formula, space group, case, functional, remark, result, experiment
tetragonal YZr₂Rh, "P4mm, tetragonal", -, MACE-MPA-0 (machine-learned potential), without LO-TO splitting, highest-frequency Γ mode without LO–TO splitting 180 cm-1, -
MgCdSi2P4, I-4, -, r²SCAN+D3(BJ)-ATM, -, total (electronic + ionic) dielectric constant 10.9, -
Mg6SO3Se2, P1, at 3 GPa, GGA-PBEsol, without LO-TO splitting, highest-frequency Γ mode without LO–TO splitting 608 cm-1, -
CsIBr2, R-3m, -, RPA@r²SCAN, -, formation energy -1.28 eV/atom, -
3R-WS₂, -, "uniaxially strained by -2.4% along [11̄00], zero transverse strain", DD-RSH-CAM, -, calculated direct band gap 2.694 eV, "unstrained WS2 (3R, R3m): smallest direct gap 2.06 eV (77 K, A exciton transition energy, exciton binding not added)"
HfZrTa2Ge2, I4mm, "+1% uniaxial strain along [110], other dimensions held", r²SCAN, -, mean nearest-neighbour (NN) spacing 2.771 Å; shortest Ge nearest-neighbour distance 2.781 Å; maximum first-shell bond length around germanium 2.827 Å, -
trigonal Zn₂Si, "P3̄m1, trigonal", -, GGA-PBEsol, -, density of states within about 0.2 eV of the Fermi energy 0.308 states/eV per atom; ⟨vF⟩ 12.78 10⁵ m/s; elastic constant C11 107.3 GPa; elastic constant C12 81.97 GPa; elastic constant C13 88.71 GPa; elastic constant C33 101.1 GPa, -
rhombohedral PbB₂SnO₆, "R3̄, rhombohedral", "uniaxially strained by +3% along [0001], zero transverse strain", optPBE-vdW, -, calculated direct band gap 3.650 eV, -